First-principles data

optPBE-vdW predicts that Ni$_3$Cu$_3$Mo$_4$ [P3m1] (remark: doubtful: it includes the strain energy of another functional's geometry) has an enthalpy of formation of 0.22 eV/atom. PBEsol+DMFT predicts that Mg2Ti4CN [P-3m1] (-3% uniaxial strain along [0001]) has a highest long-lived on-site d-electron moment in the paramagnetic (PM) phase of 0.121 Bohr magnetons, a largest instantaneous d-shell magnetic moment of 1.594 Bohr magnetons and an effective mass enhancement of 1.164.